{"formula": "BaCu2Ge2O7", "sg": "Pnma", "case": "(001) surface, ending in 2 O over 2 Cu", "xc": "r²SCAN", "calculated E_gap at the surface [eV]": 1.09}
{"formula": "Zn2SnO4", "sg": "P4122", "case": "(100) surface, ending in half a plane of Zn2O4 over ZnSn", "xc": "r²SCAN", "calculated E_gap at the surface [eV]": 2.01}
{"formula": "β-MoO3", "case": "(010)-oriented surface, O-terminated, with a half-occupied layer of O and Mo beneath", "xc": "r²SCAN", "calculated E_gap at the surface [eV]": 2.15}
{"formula": "ZnPdF6 (zinc palladium fluoride)", "sg": "R-3", "case": "(0001)-oriented surface, terminated by a half-occupied layer of Zn, with 3 F beneath", "xc": "r²SCAN", "calculated E_gap at the surface [eV]": 1.18}
{"formula": "AuInSe2 (gold indium selenide)", "sg": "I-42m", "case": "(103)-oriented surface, Se-terminated, with In beneath", "xc": "r2SCAN+rVV10", "calculated E_gap at the surface [eV]": 1.51}
{"formula": "orthorhombic perovskite VScO3", "case": "(001)-oriented surface, terminated by 2 O, with O beneath", "xc": "r2SCAN+U", "calculated E_gap at the surface [eV]": 1.18}
{"formula": "BaSc2Se4O12", "sg": "P-1", "case": "(001)-oriented surface, terminated by a half-occupied layer of BaSc, with 2 O beneath", "xc": "r²SCAN", "calculated E_gap at the surface [eV]": 4.27}
{"formula": "Ca4AsNSe", "sg": "I4mm", "case": "(100)-oriented surface, Ca4AsNSe-terminated, with Ca4AsNSe beneath", "xc": "r²SCAN", "calculated E_gap at the surface [eV]": 1.11}
{"formula": "vacancy-ordered double perovskite PdRb2Cl6", "case": "(110)-oriented surface, terminated by 2 Cl, with Rb2PdCl2 beneath", "xc": "r2SCAN+rVV10", "calculated E_gap at the surface [eV]": 1.13}
{"formula": "AgBiF4 (silver bismuth fluoride)", "sg": "I41/amd", "case": "(112)-oriented surface, F-terminated, with F and AgBi beneath", "xc": "r²SCAN", "calculated E_gap at the surface [eV]": 3.38}
{"formula": "CuI2O6", "sg": "P21", "case": "(001)-oriented surface, I-terminated, with O and O beneath", "xc": "r²SCAN", "calculated E_gap at the surface [eV]": 1.46}
{"formula": "NaNdS2 (sodium neodymium sulfide)", "sg": "R-3m", "case": "(10-11)-oriented surface, terminated by a half-occupied layer of Na, with S beneath", "xc": "r²SCAN", "remark": "4f levels left out", "calculated E_gap at the surface [eV]": 2.33}
{"formula": "Bi2O2S", "sg": "Pnnm", "case": "(100)-oriented surface, O-terminated, with Bi and S beneath", "xc": "r²SCAN", "calculated E_gap at the surface [eV]": 1.07}
{"formula": "CsTmCdTe3 (cesium thulium cadmium telluride)", "sg": "Cmcm", "case": "(021)-oriented surface, terminated by a half-occupied layer of Tm, with Te beneath", "xc": "r2SCAN+rVV10", "remark": "4f levels left out", "calculated E_gap at the surface [eV]": 1.66}
{"formula": "diamond-cubic Ge", "sg": "Fd-3m", "case": "(110) surface, ending in half a plane of Ge over Ge", "xc": "r²SCAN", "calculated E_gap at the surface [eV]": 0.00}
{"formula": "ordered Mg0.125Zn0.875Se", "sg": "F-43m", "case": "(100)-oriented surface, terminated by a half-occupied layer of Zn, with 4 Se beneath", "xc": "r²SCAN", "calculated E_gap at the surface [eV]": 1.95}